[r2SCAN+rVV10] Mg2Ga2SeS4 (P3m1): density = 3.53 g/cc, energy above the lowest-energy combination of other phases = 8 meV per atom, cohesive energy = 3.94 eV/atom
[r²SCAN] Hf27Zr26MoN54 (P-1): density = 10.48 g/cc, energy above the lowest-energy combination of other phases = 53 meV per atom, cohesive energy = 7.30 eV/atom, electronic DOS g(E_F) = 0.30 per eV per atom
[r2SCAN+U] Sr3Fe2O5 (Immm): density = 5.18 g/cc, energy above the lowest-energy combination of other phases = 15 meV per atom
[r²SCAN] V3Rh2 (I4/mmm): density = 8.82 g/cc, energy above the lowest-energy combination of other phases = 110 meV per atom, cohesive energy = 5.28 eV/atom, electronic DOS g(E_F) = 1.11 per eV per atom